DFT results

RPBE//r²SCAN+rVV10 run on germanium (111) surface, fully chlorine-terminated with one Cl per top Ge atom, after adsorbing 3.2 Cl per nm², cell area 1.25 nm² (remark: a rebuilt layer, which a real surface needn't reach; r2SCAN+rVV10 missed its lab check on level shifts) finished: surface-modification-induced change in vacuum level relative to the electrostatic potential at the slab center = 0.27 eV
rev-vdW-DF2//r²SCAN+rVV10 run on (0001) surface of GaN, three quarters of its topmost gallium atoms capped by NH₂ and the remainder by NH₃, after exchanging 8.6 NH₂ per square nanometer for chlorine, cell area 1.05 nm² (remark: the polar slab has an unscreened field) finished: surface-modification-induced change in vacuum level relative to the electrostatic potential at the slab center = 1.82 eV
rev-vdW-DF2//r²SCAN+rVV10 run on Si(110) with one H on every top Si atom after H→I exchange of 2.4 per nm², cell area 1.25 nm² (remark: r2SCAN+rVV10 missed its lab check on level shifts) finished: surface-modification-induced change in vacuum level relative to the electrostatic potential at the slab center = 0.37 eV
r²SCAN+rVV10 run on β-Si₃N₄(0001) with 6.0 OH and 6.0 NH per nm², after adsorbing 5.3 HCl per nm², cell area 1.50 nm² (remark: a rebuilt layer, which a real surface needn't reach; the starting surface has a lower form) finished: surface-modification-induced change in vacuum level relative to the electrostatic potential at the slab center = 0.56 eV
RPBE//r²SCAN+rVV10 run on hydroxylated tetragonal SrTiO₃(001) surface with SrO termination in reconstructed form, carrying OH that bridge two Sr and lattice OH, after 1.7 HF per nm² have adsorbed, cell area 1.21 nm² finished: surface-modification-induced change in vacuum level relative to the electrostatic potential at the slab center = 0.71 eV
HSE06//r²SCAN+rVV10 run on 4H-SiC(0001) with each top Si singly capped by H, 3.1 H per nm² of which are replaced by I, cell area 0.98 nm² (remark: on the hexagonally stacked one of this polytype's two terraces; r2SCAN+rVV10 missed its lab check on level shifts) finished: surface-modification-induced change in vacuum level relative to the electrostatic potential at the slab center = 0.31 eV